First-principles data

We ran harmonic transition-state theory on optB88-vdW//rev-vdW-DF2 on the reaction CH3CH2OH* → CH3CHOH* + H* on Mo(110) precovered with 2.9 (CH3)3CN per nm² (1.75 nm² cell) (remark: the same calculation in rev-vdW-DF2 missed its lab check on clean surfaces' barriers; any barrier to entering the layer is left out) and found that its log10(reaction probability per collision from the gas) at 300 °C, site blocking by the layer ignored is -4.8. When SiH$_{3}$CH$_{3}$* → CH$_{3}$* + SiH$_{3}$* on F-precovered, Si-terminated NbSi$_{2}$(10$\bar{1}$2) (16.3 F/nm²) (1.53 nm² cell) is calculated with harmonic transition-state theory on optB88-vdW//rev-vdW-DF2 (remark: the same calculation in rev-vdW-DF2 missed its lab check on clean surfaces' barriers; the layer has a lower arrangement that the search missed; the surface itself rearranges; the layer rearranges into a higher form than its reference, and a lower one may exist; may include a further rebuilding of the surface; a lower path, on which other bonds change too, may exist), the log10(reaction probability per collision from the gas) at 300 °C, site blocking by the layer ignored is -42.7. We ran harmonic transition-state theory on rev-vdW-DF2 on Al(CH$_{3}$)$_{2}$Cl* dissociation to Al(CH$_{3}$)$_{2}$* and Cl* on the Al/Ir-terminated IrAl(110) surface at a preadsorbed Al coverage of 3.9 nm⁻² (1.02 nm² cell) (remark: this method missed its lab check on clean surfaces' barriers; may be too fast, as any rise to the separated fragments isn't counted) and found that its log10 of the fraction of gas-phase collisions with the surface that lead to reaction at 300 °C is 0.0. We ran harmonic transition-state theory on optB88-vdW//rev-vdW-DF2 on decomposition of adsorbed SiF$_{3}$N(CH$_{3}$)$_{2}$ to adsorbed N(CH$_{3}$)$_{2}$ and adsorbed SiF$_{3}$ on Co/Si-terminated CoSi(100) (remark: the same calculation in rev-vdW-DF2 missed its lab check on barriers; the saddle is mainly another motion than the bond's breaking) and found that its log10 of the fraction of gas-phase collisions with the surface that lead to reaction at 300 °C is -2.5.